| crystal | system | functional | remark | initial-state O 1s core-level binding energy shift relative to the O average in the defect-free film [eV] | initial-state ΔBE(O 1s) vs. the same atom without the defect [eV] |
|---|---|---|---|---|---|
| a-InGaZnO4 cooled at a rate of 270 × 10¹² K/s | O atom (bonded to 2 In and 1 Ga; 3.96 Å from the defect) at interstitial H (charge -1; as H on metal; nearest metals Ga at 1.6 Å, Ga at 2.2 Å, In at 2.2 Å, Ga at 2.8 Å and Zn at 3.0 Å) | DFT-r2SCAN | not checked against measurements; a learned potential made the glass; usually not the lowest form at this charge; without the cell's charged background, about 0.2 eV higher per unit of positive charge; with the core hole its sign may differ | -0.21 | -0.26 |